DFT results

TiNi4Cu3 (Fmmm), V substituting for Ti, 1 in 4 by DFT-PBEsol -> near-Fermi-level density of states (DOS, window half-width ≈ 0.4 eV) 0.685 states/eV per atom
HfWTi<sub>2</sub>O<sub>8</sub> (C2, No. 5) by BEEF-vdW -> near-Fermi-level density of states (DOS, window half-width ≈ 0.4 eV) 0.513 states/eV per atom, spin polarization near E<sub>F</sub> 61.52 %, largest single-site spin moment (m<sub>max</sub>) 0.732 Bohr magnetons
ordered W<sub>0.5</sub>Mo<sub>0.5</sub>Ge<sub>2</sub> (Cmmm, No. 65), neutral Mo vacancy (VMo), supercell of 36 atoms by BLYP -> near-Fermi-level density of states (DOS, window half-width ≈ 0.4 eV) 0.231 states/eV per atom
SnMoTe<sub>4</sub> (P-6m2, No. 187), neutral Te-on-Sn antisite (TeSn), supercell of 24 atoms by DFT (LDA) -> near-Fermi-level density of states (DOS, window half-width ≈ 0.4 eV) 0.372 states/eV per atom